Computed values

ωB97M-V/SMD//B3LYP-D4 predicts that the aqueous cleavage of the Si-O bond of Si(OSiH3)2(O⁻)-OSiH3 (a cluster model of SiO2 in an alkali) by H3PO4 (associative attack at 1 molar etchant, with 3 more water molecules included explicitly) (remark: this method missed its lab check) has a contribution of the gas-phase electronic energy to Δ‡G at T = 25 °C of 34.2 kJ mol⁻¹, a contribution of implicit solvation to the free energy of activation at 25 °C of 11.2 kJ mol⁻¹, a contribution of the zero-point energy change to the free energy of activation at 25 °C of 0.6 kJ mol⁻¹, a thermal enthalpy contribution to ΔG‡ at 25 °C of -3.9 kJ mol⁻¹ and an entropic contribution (−TΔS‡) to the Gibbs free energy of activation at 25 °C of 11.5 kJ mol⁻¹.

ωB97M-V/SMD//B3LYP-D4 gives the cleavage of the Ge-H bond of GeH(SiH3)2-H (a cluster model of SiGe) by HF with H3O⁺ in aqueous solution (1 M pre-complexed etchant, +3 explicit H2O, direct reaction, no adduct formed) (remark: this method missed its lab check; ωB97M-V's barriers for Ge and SiGe are far above those from measured etch rates) a contribution of the gas-phase electronic energy to Δ‡G at T = 25 °C of 70.3 kJ mol⁻¹, a contribution of implicit solvation to the free energy of activation at 25 °C of 18.4 kJ mol⁻¹, a contribution of the zero-point energy change to the free energy of activation at 25 °C of -0.2 kJ mol⁻¹, a thermal enthalpy contribution to ΔG‡ at 25 °C of 3.1 kJ mol⁻¹ and an entropic contribution (−TΔS‡) to the Gibbs free energy of activation at 25 °C of 46.2 kJ mol⁻¹.